1. Se2 W1, free-standing 2D crystal: GGA-PBEsol cell length a 3.273 Å, mean NN distance 2.525 Å, thickness between the outermost atoms 3.350 Å